{"formula": "Ta2Ni3Ir", "sg": "No. 166", "xc": "HSE06", "remark": "doubtful: the average over energy may be far from the value at the Fermi level itself, and can even change the other way", "DOS near E_F (about ±0.2 eV) [states/eV per atom]": 0.822}
{"formula": "NbRu3", "sg": "No. 194", "xc": "PBEsol", "DOS near E_F (about ±0.2 eV) [states/eV per atom]": 1.322}
{"formula": "Pd3Au", "sg": "No. 139", "case": "(100) in-plane biaxial strain of -2.25%", "xc": "HSE06", "DOS near E_F (about ±0.2 eV) [states/eV per atom]": 0.812, "Fermi velocity averaged over the Fermi surface [10⁵ m/s]": 3.946, "elastic strain energy [meV per atom]": -1.392, "average of the two in-plane principal stresses (tension taken as positive) [GPa]": 0.207}
{"formula": "InAl2", "sg": "No. 166", "xc": "r²SCAN", "DOS near E_F (about ±0.2 eV) [states/eV per atom]": 0.351, "orientationally averaged unscreened plasma frequency [eV]": 7.716, "ab-plane unscreened plasma frequency [eV]": 6.965, "c-axis Drude plasma frequency [eV]": 9.033, "ρ_0λ averaged over transport directions [10⁻¹⁶ Ω m²]": 10.89, "in-plane ρλ product [10⁻¹⁶ Ω m²]": 13.31}
{"formula": "SrLa2Hg3", "sg": "No. 123", "xc": "r²SCAN", "DOS near E_F (about ±0.2 eV) [states/eV per atom]": 0.919}
{"formula": "Nb2Pt", "sg": "No. 140", "xc": "r²SCAN", "DOS near E_F (about ±0.2 eV) [states/eV per atom]": 0.865}
{"formula": "In3Ga2AsSb4", "sg": "No. 160", "xc": "optB88-vdW", "DOS near E_F (about ±0.2 eV) [states/eV per atom]": 0.054}
{"formula": "Mg2GaSi", "sg": "Amm2", "case": "-0.75% uniaxial strain along [100]", "xc": "LDA", "DOS near E_F (about ±0.2 eV) [states/eV per atom]": 0.222, "Fermi velocity averaged over the Fermi surface [10⁵ m/s]": 8.341, "elastic strain energy [meV per atom]": 0.417, "σ_uniaxial (tensile > 0) [GPa]": -0.937}